Simulation summary

the reaction CH3OH* → CH3O* + H* on Si-terminated IrSi(011) (axes b < a < c) was studied in harmonic transition-state theory on rev-vdW-DF2 (remark: this method missed its lab check on barriers), where its base-10 logarithm of the forward reaction rate constant in s⁻¹ at 200 °C equals 12.0, its base-10 logarithm of the forward reaction rate constant in s⁻¹ at 300 °C equals 12.1, its base-10 logarithm of the forward reaction rate constant in s⁻¹ at 400 °C equals 12.2, its log10 of the reverse reaction rate per site in s⁻¹ at unit coverages and 300 °C equals 4.2 and its log₁₀ of the surface reaction probability per collision from the gas phase at 300 °C equals 0.0.
The etch step (*O)3Si(CH3) + H2O(g) → (*O)2Si(CH3)(OH) + *OH (H2O breaking the Si-O back bond) on a-SiO$_{2}$ with 4.1 Si-CH$_{3}$ groups/nm² (four-coordinate Si site, Si-O = 1.62/1.64/1.67 Å and Si-C = 1.85 Å in the initial state, 1.62 Å bond dissociates, 1.45 nm² periodic cell) was studied in r2SCAN+rVV10 (remark: one patch of a glass that a learned potential made; one site of one small amorphous model), where its computed HOMO–LUMO gap of the thin slab before the step, including surface states equals 6.14 eV and its computed thin-slab band gap including surface states at the transition state equals 6.03 eV.
Within r2SCAN, Na migration by the vacancy mechanism in TiN (Fm-3m) (on Ti's site, paired with a vacancy of Ti) (remark: not checked against measurements) is found to have an E$_{b}$(solute–vacancy), with E$_{b}$ > 0 for attraction of -0.03 eV.
An O atom (bonded to 2 Ga and 1 Zn; 2.90 Å from the defect) at interstitial H (charge -1; as H on metal; nearest metals Zn at 1.5 Å, Zn at 1.9 Å, Zn at 2.3 Å, In at 2.7 Å and Zn at 3.3 Å) in a-InGaZnO (In:Ga:Zn = 2:1:2) was studied in r2SCAN (remark: not checked against measurements; a learned potential made the glass; usually not the lowest form at this charge; includes a lasting rearrangement of the glass; without the cell's charged background, about 0.2 eV higher per unit of positive charge; with the core hole its sign may differ), where its ΔE$_{B}$(O 1s, initial state) with respect to the pristine-film O average equals 0.01 eV and its initial-state O 1s core-level binding energy shift relative to the same atom in the defect-free structure equals 0.10 eV.
P42/nmc tetragonal Hf$_{0.5}$Zr$_{0.5}$O$_{2}$, Lu on 6.25% of cation sites, compensating O vacancies on 1.56% of O sites (ε$_{xx}$ = ε$_{yy}$ = -2% referred to the polar phase's (111) plane, this phase's own lowest-energy orientation, one SQS realization, Hf$_{15}$Zr$_{15}$Lu$_{2}$O$_{63}$) was studied in r2SCAN (remark: not checked against measurements; the tetragonal cell is distorted, and is tetragonal only on average), where its orientationally averaged ε$_{∞}$ equals 4.80.
Within r2SCAN+rVV10, the band of the bend of OH bonded to two Hf (the higher in wavenumber of 2 such; one mode per cell) at the reacting site before the step OH* + CF3COOH → O2CCF3* + H2O on hydroxylated monoclinic HfO2(-111), with 2.3 terminal OH and 2.3 bridging OH per nm² (1.3 nm² cell) (remark: such values missed their lab check in r2SCAN+rVV10) is found to have a harmonic frequency of 1088 1/cm and a harmonic frequency with H replaced by D of 789 1/cm.
The mean line of the regular Al atoms inside the amorphous Al2O3 in a stack of Al$_{2}$O$_{3}$ on InAs(001) with In termination was studied in PBEsol ΔSCF on HSE06 geometries (remark: one small model of the interface), where its Al 2p BE referenced to the InAs VBM (calibrated to a single experimental peak) equals 74.34 eV.
B-doped layered hexagonal GaN (8.33% of cation sites, layers held flat) (in-plane lattice fixed to that of wurtzite (0001) at +2% biaxial strain, one Ga$_{44}$B$_{4}$N$_{48}$ special quasirandom structure) was studied in PBEsol (remark: not checked against measurements), where its total energy relative to the wurtzite-structure film equals 402.9 meV per formula unit.
an O vacancy occupied by a single H atom in amorphous In-Ga-Zn-O (In:Ga:Zn = 3:1:1) (H attached to both Zn (1.93 Å) and In (1.94 Å), 2.74 Å from the closest O, charge state q = +1) was studied in r2SCAN (remark: a learned potential made the glass; this method's wavenumbers just missed their lab check), where its highest H vibrational frequency in the harmonic approximation equals 1115 1/cm and its net Bader charge of H equals -0.49 e.
Within r2SCAN+rVV10, In_Sn point defect in unsupported puckered 2D SnS (remark: not checked against measurements) is found to have a formation enthalpy of the neutral defect relative to solid In and α-Sn of 0.39 eV.
Within HSE06-D3(BJ)//r2SCAN+rVV10, the reaction [C2H3O2]* + Ru(dmbd)(CO)3 → [C2H3O2]Ru(dmbd)(CO)2* + CO (Ru(dmbd)(CO)3 = tricarbonyl(2,3-dimethylbutadiene)ruthenium) at a full inhibitor layer of acetic acid (bound by AcOH + NH2* → C2H3O2* + NH3; 4.3 per nm²), less one molecule per cell, on amorphous Si$_{3}$N$_{4}$ with surface densities of 4.3 NH$_{2}$ and 4.3 NH per nm² (cell footprint 1.16 nm²) (remark: not checked against measurements; its edge-sharing tetrahedra may be unusually reactive; one patch of a glass that a learned potential made; the slab has a lower form) is found to have a reaction energy before product desorption, relative to the separated reactants of 0.70 eV and a ΔE$_{r}$ for non-interacting reactants going to non-interacting products of 0.97 eV.
the gas-phase dissociative electron attachment e⁻ + Sc(vinyl)Cl2 → ScCl2⁻ + C2H3 was studied in PBE0-D3(BJ)//ωB97X-D3(BJ) (remark: not checked against measurements), where its thermochemical threshold at 0 K equals 2.02 eV.
the gas-phase dissociative ionization e⁻ + RhCp(CO)(PF3) → RhCp(PF3)⁺ + CO + 2 e⁻ was studied in B2GP-PLYP-D3(BJ)//ωB97X-D3(BJ) (remark: not checked against measurements), where its thermochemical threshold at 0 K equals 9.53 eV.
Within rev-vdW-DF2, the elementary step cyclo[CCHCHCHCHCH]* → cyclo[CCCHCHCHCH]* + H* on the Ru(0001) surface is found to have a carbon-hydrogen distance in the activated complex (bond being broken) of 1.49 Å, a ν$_{imag}$ of the transition state (magnitude, slab frozen) of 728 1/cm, a net Bader charge on the adsorbate in the activated complex of -0.45 e and a zero-point energy correction to the forward activation energy of -0.11 eV.
an isolated neutral C–Sc atom pair (lowest state found, impact parameter b = 0, vs. E$_{cm}$) was studied in scalar-relativistic Hartree-Fock (remark: not checked against measurements), where its minimum interatomic separation R$_{min}$ in a collision at 3000 eV equals 0.1958 Å.
the gas-phase dissociative ionization e⁻ + Co(acac) → Co⁺ + acac + 2 e⁻ (acac: acetylacetonato) was studied in r2SCAN-D4//ωB97X-D3(BJ) (remark: not checked against measurements), where its thermochemical threshold at 0 K equals 11.84 eV.
The reaction Ta(NtBu)(NMe2)3 → Ta(NtBu)(NMe2)2* + NMe2* (Ta(NtBu)(NMe2)3 = (tert-butylimido)tris(dimethylamido)tantalum) at a full inhibitor layer of (dimethylamino)trimethylsilane (bound by SiMe3(NMe2) → SiC5H14N* + ½ H2; 2.0 per nm²) on bare W(110) (1.48 nm² cell) was studied in r2SCAN+rVV10 (remark: not checked against measurements; the inhibitors move aside, over an unknown barrier), where its apparent barrier (transition state vs. separated reactants) equals 1.95 eV, its ΔE‡ (from the adsorbed state) equals 2.69 eV, its change in transition-state energy on inhibition, inhibited minus uninhibited, most favourable site on each surface equals 6.27 eV and its reaction energy before product desorption, relative to the separated reactants equals 1.55 eV.
the gas-phase dissociation SnCl3(NEtMe)⁻ → SnCl3 + NEtMe⁻ was studied in ωB97M-V//ωB97X-D3(BJ) (remark: not checked against measurements), where its dissociation energy (T = 0 K) equals 3.87 eV.
Within r2SCAN+rVV10, silicon-doped ZrO$_{2}$ in the polar Pca2_1 phase, Si on 6.25% of cation sites ((001) thin film under -2% epitaxial strain, equal biaxial, one Zr$_{30}$Si$_{2}$O$_{64}$ SQS supercell, single-domain, Cartesian 1 along the longest lattice vector of the polar cell, 3 along +P with fluorite as the zero of polarization) (remark: not checked against measurements) is found to have a stiffness coefficient C44 of 75 GPa, a stiffness coefficient C55 of 54 GPa and a stiffness coefficient C66 of 106 GPa.
A Sn atom occupying a Ga lattice site in gallium antimonide-I (net charge +1 e) was studied in r2SCAN, where its Sn off-centering distance d$_{off}$ equals 0.00 Å.
a (111) SrTiO$_{3}$/BaTiO$_{3}$ perovskite SL (3 and 1 cation planes in turn, stress-free, space group P1, pseudocubic axes a ≤ b ≤ c, single domain at 0 K and fixed strain) was studied in LDA (remark: the same calculation in r2SCAN+rVV10 missed its lab check; a very soft mode makes the permittivity uncertain normal to the layers; functionals disagree over twofold along one direction; the cell is polar, so this may be a frozen ferroelectric's response; omits the quantum motion that keeps real SrTiO3 non-polar), where its min. principal dielectric constant (static) equals 313, its middle eigenvalue of ε$_{static}$ equals 530 and its static dielectric constant ε$_{s}$ (largest principal component) equals 940.
A defect pair of a substitutional Pt atom and an O interstitial in c-silicon (charge +1, Cs symmetry, atom: the defect's O, with 2 Si as neighbours) was studied in r2SCAN, where its highest single-atom vibrational wavenumber with all other atoms frozen equals 1012 1/cm, its ν̃_E (intermediate-stiffness axis, all other atoms fixed) equals 167 1/cm and its lowest principal Einstein frequency of the atom with the rest of the lattice held fixed equals 137 1/cm.
Within rev-vdW-DF2//r2SCAN+rVV10, MeSH adsorbed on hydroxylated monoclinic ZrO2(-111), with 4.5 bridging OH per nm² (intact molecule, surface coverage 0.75 nm^-2) (remark: not checked against measurements; at best metastable, as a reacted form is lower in r2SCAN+rVV10) is found to have a ΔE$_{ads}$ (negative means binding) of -0.78 eV.
Within r2SCAN+rVV10, oxygen-deficient, aluminum-doped HfO$_{2}$ in the polar Pca21 structure (compensating vacancies on 1.56% of O sites, dopants on 6.25% of cation sites and filling adjacent cation layers one by one along the c axis) (fully relaxed Hf$_{30}$Al$_{2}$O$_{63}$ supercell, single-domain, x_1 along the long axis and x_3 along P, with P referenced to fluorite) (remark: not checked against measurements) is found to have a stiffness coefficient C11 of 354 GPa, a stiffness coefficient C22 of 402 GPa, a stiffness coefficient C33 of 403 GPa, a stiffness coefficient C23 of 131 GPa, a stiffness coefficient C13 of 102 GPa and a stiffness coefficient C12 of 136 GPa.
Within RPBE//rev-vdW-DF2, ScHI$_{2}$* → ScI$_{2}$* + H* on Al/Sc-terminated Al$_{3}$Sc(111) is found to have a transition-state energy relative to the adsorbed reactant of 0.13 eV.
Within ωB97M-V/C-PCM//B3LYP-D4 with no outer waters and a literature proton hydration energy, the reaction [Cu(NH$_{3}$)(H$_{2}$O)$_{4}$]²⁺ ⇌ [Cu(NH$_{3}$)(OH)(H$_{2}$O)$_{3}$]⁺ + H⁺ in aqueous solution (remark: the same calculation in ωB97M-V/SMD missed its lab check) is found to have a dissociation constant (pKa, 25 °C) of 1.9.
the polar Pca2₁ phase of ZrO$_{2}$ with 12.5 cat.% Nd and compensating vacancies on 3.12% of O sites (stress-free, Zr$_{28}$Nd$_{4}$O$_{62}$ SQS supercell, one configuration) was studied in r2SCAN (remark: not checked against measurements; the polar phase is strongly distorted), where its a lattice parameter equals 5.277 Å, its cell length b equals 5.142 Å and its unit-cell dimension along the c axis equals 5.188 Å.
the gas-phase reaction Al(CH3CH(CH2)CH3)I2 → Al(CH3CHCH2)I2 + CH3 was studied in rev-vdW-DF2//PBE0-D3(BJ) (remark: not checked against measurements), where its Δ$_{r}$H(298 K) equals 310.1 kJ/mol.
Within a mean-field microkinetic model on optB88-vdW//rev-vdW-DF2 (worse than guessing on published processes), thermal ALD of Mo on Mo(110) from MoO2I2, then CH3CH2OH (doses: 10 Pa for 2 s then 100 Pa for 10 s, with 5 s purges) (remark: this model missed its lab check; saturation is unsure, as dense layers rebuild the surface; no growth of Mo; that may be false, as this functional puts deposition too far uphill; not yet steady) is found to have a net Mo GPC at 200 °C of 0.013 atoms/nm².
the reaction Ni(NO)* → Ni* + NO* on Ni-terminated δ-Ni2Si(100) (axes b < a < c) was studied in RPBE//rev-vdW-DF2 (remark: an earlier saddle may be higher), where its transition-state energy relative to the adsorbed reactant equals 0.50 eV.
Within r2SCAN, a defect pair of a H interstitial and a H interstitial in theta-aluminum oxide (most stable geometry for each charge state) (remark: the pair may not be bound; not checked against measurements) is found to have a (0/2+) defect level above the top of the valence band of 2.54 eV, a linear pressure coefficient of ε(+2/0) − E$_{VBM}$ of 2 meV/GPa and a pressure coefficient of the energy separation from the (+2/0) level up to the CBM of 43 meV/GPa.
Within HSE06//r2SCAN+rVV10, 4H-SiC(0001), with one H on each top Si atom, after replacing 3.1 H per nm² by F (simulation cell with a 0.98 nm² cross-section parallel to the surface) (remark: on the hexagonally stacked one of this polytype's two terraces; r2SCAN+rVV10 missed its lab check on level shifts) is found to have an E$_{vac}$(modified) − E$_{vac}$(unmodified), each relative to the potential deep in the slab of 0.60 eV.